At the r2SCAN meta-GGA level, Ti4PdSi (P4/mcc) shows an optical reflectivity R at 450 nm of 50 %, an optical reflectivity R at 550 nm of 50 %, an optical reflectivity R at 633 nm of 56 % and an optical reflectivity R at 650 nm of 57 %.